Computed values

Calculations on dissociative electron attachment to gas-phase NbO(OH)₂ forming OH⁻ and NbO(OH) with r2SCAN-D4//ωB97X-D3(BJ) (remark: not checked against measurements) yield a 0 K thermochemical threshold energy of 3.65 eV.